Within transition-state theory on rev-vdW-DF2 on r2SCAN+rVV10 geometries, one Kr atom on free-standing monolayer h-BN with a ten-atom hole (two fused rings) whose 8 rim atoms each carry one H (the relaxed defect's two sides differ, and one is called the upper) (remark: not checked against measurements; rough, by a factor of ten or more; no tunnelling) is found to have a log₁₀ of the per-pore translocation rate in s⁻¹ from gas at 25 °C and 1 bar of 1.3 and a log₁₀ of the per-pore translocation rate in s⁻¹ from gas at 400 °C and 1 bar of 4.1.
one N2 molecule on free-standing graphene with a six-atom hole (one ring) whose 6 rim atoms each carry one H was studied in transition-state theory on rev-vdW-DF2 on r2SCAN+rVV10 geometries (remark: not checked against measurements; rough, by a factor of ten or more; no tunnelling), where its log₁₀ of the per-pore translocation rate in s⁻¹ from gas at 25 °C and 1 bar equals -26.2 and its log₁₀ of the per-pore translocation rate in s⁻¹ from gas at 400 °C and 1 bar equals -8.7.
Within transition-state theory on r2SCAN+rVV10, one O2 molecule on a freestanding h-BN monolayer with one hydrogen-passivated nanopore (a six-atom hexagon removed, 6 rim atoms, one H per rim atom) (remark: not checked against measurements; the molecule can also react with the sheet; rough, by a factor of ten or more; no tunnelling) is found to have a log₁₀ of the per-pore translocation rate in s⁻¹ from gas at 25 °C and 1 bar of -12.9, a log10(A/s⁻¹) for barrier crossing through the sheet, per pore, from the gas at 1 bar and 25 °C of 4.5, a log₁₀ of the per-pore translocation rate in s⁻¹ from gas at 400 °C and 1 bar of -2.7 and a log10(A/s⁻¹) for barrier crossing through the sheet, per pore, from the gas at 1 bar and 400 °C of 5.0.
one Xe atom on free-standing graphene with a ten-atom hole (two fused rings) whose 8 rim atoms each carry one H was studied in transition-state theory on r2SCAN+rVV10 (remark: not checked against measurements; rough, by a factor of ten or more; no tunnelling), where its log₁₀ of the per-pore translocation rate in s⁻¹ from gas at 25 °C and 1 bar equals -6.6, its log10(A/s⁻¹) for barrier crossing through the sheet, per pore, from the gas at 1 bar and 25 °C equals 5.8, its log₁₀ of the per-pore translocation rate in s⁻¹ from gas at 400 °C and 1 bar equals 0.5 and its log10(A/s⁻¹) for barrier crossing through the sheet, per pore, from the gas at 1 bar and 400 °C equals 5.9.
Within transition-state theory on r2SCAN+rVV10, one Ne atom on free-standing graphene with a six-atom hole (one ring) whose 6 rim atoms each carry one H (remark: not checked against measurements; rough, by a factor of ten or more; no tunnelling) is found to have a log₁₀ of the per-pore translocation rate in s⁻¹ from gas at 25 °C and 1 bar of -6.2, a log10(A/s⁻¹) for barrier crossing through the sheet, per pore, from the gas at 1 bar and 25 °C of 5.9, a log₁₀ of the per-pore translocation rate in s⁻¹ from gas at 400 °C and 1 bar of 0.8 and a log10(A/s⁻¹) for barrier crossing through the sheet, per pore, from the gas at 1 bar and 400 °C of 6.2.
Within transition-state theory on rev-vdW-DF2 on r2SCAN+rVV10 geometries, H2/SiO2 (single molecule on a pristine free-standing hexagonal bilayer) (remark: not checked against measurements; rough, by a factor of ten or more; no tunnelling) is found to have a log₁₀ of the per-pore translocation rate in s⁻¹ from gas at 25 °C and 1 bar of 3.7 and a log₁₀ of the per-pore translocation rate in s⁻¹ from gas at 400 °C and 1 bar of 6.4.
unsupported defect-free monolayer hexagonal BN carrying a single phosphorus atom was studied in transition-state theory on rev-vdW-DF2 on r2SCAN+rVV10 geometries (remark: not checked against measurements; bonds of the sheet break open; the guest pulls one of the sheet's atoms from its place; the atom probably desorbs more easily than it passes; assumes that the spin changes freely; rough, by a factor of ten or more; no tunnelling), where its log_10[k(25 °C)/s⁻¹] for crossing the sheet-penetration barrier from the site where it lands equals -85.6 and its log_10[k(400 °C)/s⁻¹] for crossing the sheet-penetration barrier from the site where it lands equals -32.3.
Within transition-state theory on rev-vdW-DF2 on r2SCAN+rVV10 geometries, one Ar atom on free-standing monolayer h-BN with a divacancy (remark: not checked against measurements; bonds of the sheet break open; rough, by a factor of ten or more; no tunnelling) is found to have a log₁₀ of the per-pore translocation rate in s⁻¹ from gas at 25 °C and 1 bar of -45.7 and a log₁₀ of the per-pore translocation rate in s⁻¹ from gas at 400 °C and 1 bar of -17.1.